Q: What does HSE06+D3(BJ) give for a Se vacancy near the interface of amorphous Al₂O₃ on monolayer WSe₂ (1.5 Å into the monolayer WSe2 from interface 2, at a site bonded to 3 W, Fermi level at the VBM of monolayer WSe2, against trigonal Se) (remark: one site in one model; not checked against measurements)?
A: The defect formation energy in charge state 0 is 3.63 eV and the defect formation energy in charge state -1 is 4.81 eV.

Q: What does r2SCAN+rVV10//rev-vdW-DF2 give for SiH₃SiH₂ on acac-precovered Ru(101̄5) (1.8 acac/nm²) (1.69 nm² cell, acac: acetylacetonate) (remark: the same calculation in rev-vdW-DF2 missed its lab check on clean surfaces; an adsorbate has partly split; an adsorbed state may be short-lived)?
A: The formation energy ΔEf with respect to gaseous SiH₄ and H₂ is -4.92 eV.

Q: What does optB88-vdW//rev-vdW-DF2 give for surface-bound CH₃C(CH)OH on aluminum-terminated NiAl(100) (remark: the same calculation in rev-vdW-DF2 missed its lab check; some starts fell apart, so it may be short-lived)?
A: The formation energy taking CH₄(g), H₂O(g) and H₂(g) as reference states is 1.90 eV.

Task: estimate the HSE06 (relaxed in HSE06) result for interstitial O in amorphous InGaZnO4 (at a site where it rests at charge 0 as a peroxide ion, with O bonded to Ga at 1.87 Å, Zn at 2.24 Å, and O bonded to Zn at 2.02 Å, Zn at 2.17 Å, In at 2.31 Å, Fermi level at the conduction band minimum, against ½O2) (remark: a learned potential made the glass; not checked against measurements, and a related check on crystals missed; one site in one model; includes a lasting rearrangement of the glass).
Answer: formation energy in charge state 0 1.05 eV

Task: estimate the DFT-HSE06 result for near-interface O interstitial in the m-HfO₂(001)/a-SiO₂ stack (0.3 Å into the monoclinic HfO2 from interface 2, bonded to 2 O at charge +2, bonded to 2 Hf + 1 Si at charge -2, Fermi level at the VBM of monoclinic HfO2, against O2 molecules) (remark: one site in one model; not checked against measurements).
Answer: defect formation energy in charge state +2 -1.54 eV, defect formation energy in charge state 0 0.94 eV, defect formation energy in charge state -1 3.75 eV and defect formation energy in charge state -2 5.96 eV

Task: estimate the RPBE//rev-vdW-DF2 result for BHOC(CH3)(CHC(CH3)(O)) adsorbed on Pt(111) (remark: the same calculation in rev-vdW-DF2 missed its lab check).
Answer: reaction energy of formation from gaseous BH₃, H₂O, CH₄ and H₂ 4.85 eV

Task: estimate the DFT-HSE06 result for an interstitial C defect in the near-interface region of a SiO₂/4H-SiC(11̄00) stack (2.4 Å into the 4H-SiC from interface 1, bonded to 1 C + 2 Si at charge +2, bonded to 1 C + 3 Si at charge -2, Fermi level at the VBM of 4H-SiC, against graphite) (remark: one site in one model; its depth differs with its charge; not checked against measurements).
Answer: defect formation energy in charge state +2 3.69 eV, defect formation energy in charge state +1 4.50 eV, defect formation energy in charge state -1 8.38 eV and defect formation energy in charge state -2 11.27 eV

Task: estimate the DFT-HSE06 result for H interstitial in amorphous In-Ga-Zn-O (In:Ga:Zn = 1:1:2) (mean over 8 sites with 1 Ga + 1 Zn around the site, Fermi level at the conduction band minimum, against ½H2) (remark: a learned potential made the glass; not checked against measurements).
Answer: defect formation energy ΔEf(q = -1) with q = -1 limited to hydride geometries 1.08 eV